According to GGA-PBE, monoclinic NaH2F3 [#11] has an E_f of -2.0 eV/atom. In the lab, NaH2F3 (phase not stated) shows a formation enthalpy of -295.2 kcal/mol (single crystal, 298 K).